Simulation summary

HSE predicts that monoclinic Sc6SnGeO4 (C2/m, no. 12) has a calculated electronic band gap of 0.0 eV.
HSE gives tetragonal ordered Pt3Al0.5In0.5 (P4/mmm, no. 123) (ordering with P4/mmm symmetry, 33% of pairs unlike) a calculated electronic band gap of 0.0 eV.